Calculated properties

GGA-PBEsol predicts that interstitial Cu at the Σ3 (112)[1-10] symmetric tilt grain boundary in rock-salt TiN (0.88 nm² per solute atom) (remark: not checked against measurements) has an energy of the solute at its most stable segregation site minus that at an interstitial site in bulk TiN of -6.13 eV.